{"compound": "a free-standing (100) film of 6 cation layers cut from antipolar orthorhombic (Pbca) Hf0.5Zr0.5O2", "system": "indexed on a 10.0 × 5.2 × 5.1 Å cell, Hf and Zr in alternate planes, with 2 HF taken up on each face per 27 Å² cell", "method": "r2SCAN+rVV10", "remark": "not checked against measurements", "relative change in interlayer spacing from the bulk value for cation layers 1 and 2 (layer 1 at the surface, mean of the two faces) [%]": -0.1, "relative change in interlayer spacing from the bulk value for cation layers 2 and 3 (layer 1 at the surface, mean of the two faces) [%]": 0.0, "relative change in interlayer spacing from the bulk value for cation layers 3 and 4 (layer 1 at the surface, mean of the two faces) [%]": 0.0}